Simulation summary

| Formula | Case | Functional | Remark | Alloy formation energy referenced to the corresponding GaSe and InSe sheets [meV/atom] |
|---|---|---|---|---|
| In2GaSe3 | sheet | DFT (PBE) | doubtful: it includes the strain energy of another functional's geometry | 5.116 |